CAM-B3LYP run on TeAsBr (P3m1) finished: theoretical energy band gap = 3.66 eV
r2SCAN0 run on Rb2SiH6 (Fm-3m), -3% biaxial strain in the (111) plane finished: theoretical energy band gap = 4.22 eV
hybrid DFT (HSE06) run on yttrium scandium gallium oxide Y3ScGa4O12 (Pm), on the lattice of Y3ScAl4O12 finished: theoretical energy band gap = 6.83 eV
hybrid DFT (HSE06) run on lead cadmium telluride Pb4CdTe5 (I4/mmm), -1% biaxial strain in the (001) plane finished: theoretical energy band gap = 0.64 eV
r2SCAN+D3(BJ)-ATM run on C16H10O4S10 (P-1) finished: theoretical energy band gap = 0.76 eV
r2SCANh run on Sn2Ge5Se3Te4 (Cm), +3% biaxial strain in the (100) plane (remark: doubtful) finished: theoretical energy band gap = 0.58 eV
GW (G0W0 from PBEsol) run on barium gallium niobium oxide Ba2GaNbO6 (P4/mmm) finished: theoretical energy band gap = 2.32 eV
DD-PBE0 run on C14H14N4O4 (P-1), +4.5% biaxial strain in the (100) plane, other dimensions held finished: theoretical energy band gap = 5.16 eV
hybrid DFT (HSE06) run on mercury chloride HgCl2 (R-3m), on the lattice of CdCl2 finished: theoretical energy band gap = 3.25 eV; vs observed: unstrained HgCl2 (Pnma): band gap 4.4 eV
DFT (r2SCAN) run on Nb2TaMo intermetallic (Fm-3m) finished: theoretical energy band gap = 0.00 eV
DFT (PBEsol) run on Ba5In intermetallic (P4/mmm), +2% uniaxial strain along [100] finished: theoretical energy band gap = 0.00 eV
DFT (r2SCAN) run on Au6InGe (I4/mmm) finished: theoretical energy band gap = 0.00 eV